First-principles data

rhombohedral Zn3In2O6 (R3m, rhombohedral) | GGA-PBEsol | ΔEf -1.47 eV/atom
triclinic MgHg3Zn2S2Se4 (P1, triclinic) | DFT-LDA | ΔEf -0.57 eV/atom